* Y4CN in Imma, (110) surface, 7.5 Å film: LDA electronic DOS in a window of about ±0.2 eV centered on the Fermi energy 0.918 states/eV per atom
* (010) Ba₂ZnAl₂ surface in Immm, 13.7 Å thick film: HSE06 electronic DOS in a window of about ±0.2 eV centered on the Fermi energy 0.598 states/eV per atom
* La2RhSn4 in Amm2, (010) surface, 11.5 Å film: r²SCAN+SOC electronic DOS in a window of about ±0.2 eV centered on the Fermi energy 0.687 states/eV per atom
* (001) SrCa₂Ir surface in Cmcm, 18.4 Å thick film: HSE06 electronic DOS in a window of about ±0.2 eV centered on the Fermi energy 0.407 states/eV per atom
* (010) AgCuNiSn surface in Ama2, 4.5 Å thick film: HSEsol electronic DOS in a window of about ±0.2 eV centered on the Fermi energy 0.305 states/eV per atom
* AlNbCN in P3m1: TASK electronic DOS in a window of about ±0.2 eV centered on the Fermi energy 0.589 states/eV per atom, ⟨vF⟩ 2.333 10⁵ m/s
* (112̄0) platinum monoboride surface in P3̄m1, 4.6 Å thick film: HSE06 electronic DOS in a window of about ±0.2 eV centered on the Fermi energy 0.243 states/eV per atom
* Np in Pnma: r2SCAN electronic DOS in a window of about ±0.2 eV centered on the Fermi energy 2.090 states/eV per atom
* Mg4TiPt5 in P4/mmm: r²SCAN-L electronic DOS in a window of about ±0.2 eV centered on the Fermi energy 0.448 states/eV per atom
* (001) Hf₂O surface in Pnnm, 7.9 Å thick film: PBEsol electronic DOS in a window of about ±0.2 eV centered on the Fermi energy 0.671 states/eV per atom
* (010) ordered MoP₁.₅As₀.₅ surface in Cm, 9.4 Å thick film: PBEsol electronic DOS in a window of about ±0.2 eV centered on the Fermi energy 0.659 states/eV per atom
* (112̄0) Ti₃TaAl₂C₂ surface in P3m1, 7.6 Å thick film: PBEsol electronic DOS in a window of about ±0.2 eV centered on the Fermi energy 0.695 states/eV per atom
* (001) AuAl surface in P4/nmm, 10.5 Å thick film: r2SCAN (remark: doubtful) electronic DOS in a window of about ±0.2 eV centered on the Fermi energy 0.242 states/eV per atom
* Pt4AuCu in P4/mmm: r²SCAN+SOC electronic DOS in a window of about ±0.2 eV centered on the Fermi energy 0.987 states/eV per atom
* Sr₃Mg₂Al₄ in C2/m: HSE06 electronic DOS in a window of about ±0.2 eV centered on the Fermi energy 0.444 states/eV per atom
* (110) ordered YIn₀.₂Al₀.₈ surface in P4/mmm, 10.1 Å thick film: PBEsol electronic DOS in a window of about ±0.2 eV centered on the Fermi energy 0.573 states/eV per atom
* ScZr₂Zn₃ in P4/mmm: PBEsol electronic DOS in a window of about ±0.2 eV centered on the Fermi energy 0.789 states/eV per atom, Hill-averaged shear modulus GH 39.49 GPa, Hill-averaged Young's modulus 105.2 GPa, C11 129.9 GPa, C12 85.60 GPa, C13 96.85 GPa
* (101̄0) SrAu₆Si surface in R3̄m, 9.7 Å thick film: vdW-DF2 (remark: doubtful) electronic DOS in a window of about ±0.2 eV centered on the Fermi energy 0.353 states/eV per atom
* Hf3RhS6 in R-3, (11-20) surface, 12.1 Å film: TM electronic DOS in a window of about ±0.2 eV centered on the Fermi energy 0.327 states/eV per atom
* (110) ScAgZn₂ surface in Fm3̄m, 9.0 Å thick film: PBEsol electronic DOS in a window of about ±0.2 eV centered on the Fermi energy 0.424 states/eV per atom
* (001) RhPt surface in P4/nmm, 7.7 Å thick film: r2SCAN electronic DOS in a window of about ±0.2 eV centered on the Fermi energy 1.173 states/eV per atom
* Mo2PtC in P-3m1, (10-10) surface, 5.0 Å film: HSE12s (remark: doubtful) electronic DOS in a window of about ±0.2 eV centered on the Fermi energy 0.530 states/eV per atom
* (100) Mo₃CrC₄ surface in Imm2, 4.3 Å thick film: r2SCAN electronic DOS in a window of about ±0.2 eV centered on the Fermi energy 0.627 states/eV per atom
* (001) Zr₂Ti₂N₃ surface in C2/m, 10.2 Å thick film: r²SCAN+SOC electronic DOS in a window of about ±0.2 eV centered on the Fermi energy 0.543 states/eV per atom